DFT results

crystal, symmetry, functional, remark, energy relative to the composition-weighted average of TiIr3 and HfIr3 in their Pm-3m forms [meV/atom]
trigonal Ir9Ti2Hf, "P-3m1, #164", WC, doubtful: it includes the strain energy of another functional's geometry, 10.26